We ran HSE06 (partly with r2SCAN force constants) + T-matrix and Boltzmann transport on As on Mg's site in MgO in Fm-3m (charge +1, no free-carrier scattering, 1e20 defects/cm³) (remark: the same calculation in r2SCAN missed its lab check on dopants that give free carriers; the defect's scattering is probably a little low) and found that its lattice thermal conductivity (LTC) at T = 200 K is 65.6 W/(m·K), its lattice thermal conductivity (LTC) at T = 400 K is 33.6 W/(m·K) and its lattice thermal conductivity (LTC) at T = 600 K is 21.9 W/(m·K).
We ran LAK on r2SCAN geometries on an In atom (bonded to 6 O; 2.53 Å from the defect) at interstitial H (charge -1; as a hydroxyl; nearest metals In at 2.2 Å, Zn at 2.4 Å, Zn at 2.5 Å, In at 2.5 Å and In at 2.9 Å) in amorphous 5:1:6 indium-gallium-zinc oxide (remark: such values missed their lab check, which had only other elements; a learned potential made the glass; metals trap two of the electrons, and in HSE06 such forms are almost never as stable as charge +1; includes a lasting rearrangement of the glass) and found that its C_Q (e²qQ/h) of ¹¹⁵In is -177 MHz.
When the gas-phase dissociation MnCl(CO)5⁺ → MnCl(CO)4⁺ + CO is calculated with ωB97M-V//ωB97X-D3(BJ) (remark: not checked against measurements; far from the other functionals; the double hybrid and the other functionals disagree; a ground state's spin is unsure), the D(0 K) is 0.10 eV.
When Ta(NtBu)(NEt2)3 adsorbed on fluorinated α-Al2O3(0001), with 15.3 bridging F per nm² (associative (non-dissociative) adsorption at 0.73 nm⁻²) is calculated with r2SCAN+rVV10, the E<sub>def</sub>(surface) is 0.00 eV, the adsorbate deformation energy is 0.04 eV, the interaction term of the adsorption energy, with adsorbate and surface in their deformed geometries is -0.84 eV and the nonlocal vdW term of the adsorption energy is -0.78 eV.